First-principles data

A-type europium(III) oxide by DFT (r2SCAN) => Nv at 300 K 2.5e+20 per cm³, splitting between the top valence band and the next same-spin band 0.00 eV, ΔE to VB top of opposite spin 1.03 eV